{"formula": "CsRbI2", "sg": "P4/mmm", "xc": "DFT-HSE06", "computed smallest direct gap [eV]": 4.77}
{"formula": "monoclinic KTlS", "sg": "P21/m", "xc": "r2SCAN+rVV10", "volume per atom [Å³/atom]": 30.7}
{"formula": "trigonal Fe2Ga7N9", "sg": "P31m", "xc": "r2SCAN+rVV10", "volume per atom [Å³/atom]": 11.3}
{"formula": "trigonal La2SbI2", "sg": "P-3m1", "xc": "DFT-r2SCAN", "magnetic moment per atom [Bohr magnetons per atom]": 0.00}